Computed values

Task: estimate the DFT-PBEsol result for Sb substituting for Bi in In3Bi3Se8 (R-3m) (1 in 6).
Answer: density of states N(E) averaged over approximately E$_{F}$ ± 0.4 eV 0.248 states/eV per atom

Task: estimate the v2-sregTM result for As$_{\mathrm{S}}$ (site 3 of 7) in TaMo$_{3}$S$_{7}$Se (No. 156) (substituted fraction x = 1/28).
Answer: density of states N(E) averaged over approximately E$_{F}$ ± 0.4 eV 0.193 states/eV per atom

Task: estimate the hybrid DFT (HSE06) result for Rh substituting for Pt in A15 Nb3Pt (Pm-3n) (1 in 8).
Answer: substitutional energy 0.42 eV

Task: estimate the HISS result for a (100)-oriented surface of Hf$_{3}$Al$_{2}$ intermetallic (No. 136) (3.7 Å thin film) (remark: doubtful: it includes the strain energy of another functional's geometry).
Answer: surface energy γ 2.26 J/m²